First-principles data

Formula & Symmetry & Case & Theory & Highest spin magnetic moment among all atomic sites [μB] & Elastic strain energy [meV atom⁻¹] & Mean in-plane stress (negative in compression) [GPa] \\
\hline
CaNi₄O₈ & R3̄m & under biaxial strain of -3.6% in the (0001) plane & DFT-PBE & 1.122 & 29.97 & -10.81 \\